DFT results

orthorhombic H5NBr2 [Imm2], at p = 4 GPa
functional: SCAN
calculated smallest direct gap: 5.443 eV

monoclinic InGaSSe2 [Cc]
functional: HSE12s
bulk modulus: 26 GPa